Calculated properties

Calculations on PtSnGe [F-43m] (temperature: 1200) with PET-MAD, by classical dynamics yield a mean linear thermal expansion from 300 K to 1200 K in dynamics under a universal potential of 15.4 10⁻⁶/K. Calculations on TbYSb2 [P4/mmm] (temperature: 1200) with PET-OMat, by classical dynamics yield a mean linear thermal expansion from 300 K to 1200 K in dynamics under a universal potential of 11.7 10⁻⁶/K. Calculations on KTi6Ru6Al2Bi2 [P-4m2] (temperature: 1200) with PET-MAD, by classical dynamics yield a mean linear thermal expansion from 300 K to 1200 K in dynamics under a universal potential of 13.9 10⁻⁶/K.